## Ag4C2S5O in P1
HSEsol results
remark: doubtful: the cell and its end members may not have kept one structure
enthalpy of mixing ΔH_mix from the P21/m end members Ag2CO3 and Ag2CS3: -11.23 meV per atom

## Ag4C2SO5 in Pm
r2SCAN+D4 results
remark: doubtful: the cell and its end members may not have kept one structure
enthalpy of mixing ΔH_mix from the P21/m end members Ag2CO3 and Ag2CS3: 2.597 meV per atom